First-principles data

1. N on Si's site near the interface of SiO2 on Si(001), 2.8 Å into the Si from interface 1: TASK (remark: one site in one model; one charge is only metastable; includes a wider rearrangement of the stack; the same calculation in HSE06 missed its lab check) E$_{t}$ − E$_{v}$ (+1/0), Si -0.16 eV
2. interstitial O near the interfaces of the HfO$_{2}$/SiO$_{2}$/Si(001) structure, 0.6 Å into the Si from interface 1, the upper (001) face of Si against SiO$_{2}$, bonded to 2 Si at charge 0, bonded to 2 Si at charge -2: r2SCAN meta-GGA (remark: one site in one model; a metastable level in HSE06; the same calculation in HSE06 missed its lab check) E$_{t}$ − E$_{v}$ (-1/-2), Si 0.59 eV